First-principles data

1. Mg5ZnO6 [P-6m2], (11-20) in-plane biaxial strain of +2%: DD-r2SCANH computed smallest direct gap 5.989 eV
2. Zr2AlSb3 [P-4m2]: optB88-vdW density of states within about 0.2 eV of the Fermi level 0.388 states/eV per atom
3. Hf3Al4B2 [R32]: GGA-PBEsol density of states within about 0.4 eV of the Fermi level 0.162 states/eV per atom, shear modulus (Hill average) 76.72 GPa, Young's modulus (Hill average) 193.9 GPa, highest zone-centre vibration of the computed cell 613.6 cm⁻¹, Poisson's ratio (Hill average) 0.264, longitudinal speed of sound in a polycrystal 5.399 km/s
4. ScPd2Mg2 [P-3m1]: DFT-LDA density of states within about 0.2 eV of the Fermi level 0.557 states/eV per atom